When stannite-type Cu2ZnGeTe4 is calculated with PBEsol, the computed highest occupied to lowest unoccupied eigenvalue gap is 0.000 eV and the computed maximum gap around the Fermi energy is 0.304 eV. We ran r2SCAN on CeSn (P6_3/mmc, #194) and found that its heat of formation is -0.38 eV atom⁻¹. We ran r2SCAN on BaCuCrS3 (P2_1/m, #11) and found that its volume per atom is 20.5 Å3/atom. We ran r2SCAN+rVV10+SOC on a (100)-oriented surface of La3GeN (P4/mbm, #127) (t_film = 3.5 Å) and found that its work function Φ is 2.64 eV. We ran rev-vdW-DF2 on a neutral O vacancy (site 3 of 4) in Lu2Si2O7 (P41212) (44-atom cell, from the pure elements) (remark: doubtful: it includes the strain energy of another functional's geometry) and found that its E_f is 5.80 eV. When In substituting for Pb in CsNaPbF6 (P312) (16.7% In) is calculated with PBEsol, the net spin magnetization integrated over the cell is 1 μ_B and the largest atomic spin magnetic moment is 0.147 μ_B. We ran LDA on a substitutional Mo impurity at the Cr site in HfCrRuAl (F-43m, #216) (on 1 of 8 sublattice sites) (remark: doubtful: the moment doesn't fit the electron count, so bands are partly filled on this k-mesh) and found that its net spin magnetization integrated over the cell is 23.3 μ_B and its largest atomic spin magnetic moment is 2.744 μ_B. We ran PBEsol on the neutral Nb vacancy (site 2 of 2) in HfTa3Nb2N6 (P3m1, #156) (48 atoms per supercell) and found that its density of states N(E) averaged over approximately EF ± 0.4 eV is 0.275 states/eV per atom. We ran MS-PBEl on the neutral Sn vacancy (8-fold site) in Sr2AgSn5 (I4mm, #107) (32 atoms per supercell) and found that its density of states N(E) averaged over approximately EF ± 0.4 eV is 0.423 states/eV per atom. We ran HSE06 on a freestanding sheet of Sn2HfSiO6 (R3, #146) (layer count 1) and found that its IP is 6.22 eV. We ran PBEsol on Ba2Mg6In (C2/m, #12) and found that its volume per atom is 29.4 Å3/atom. We ran DD-r2SCANH on a substitutional Ge impurity at the P site in langasite-type Pb3Mn3P2TeO14 (on 1 of 4 sublattice sites) (remark: not the ground state) and found that its computed maximum gap around the Fermi energy is 3.752 eV, its computed highest occupied to lowest unoccupied eigenvalue gap is 3.752 eV, its net spin magnetization integrated over the cell is 29 μ_B and its largest atomic spin magnetic moment is 4.346 μ_B.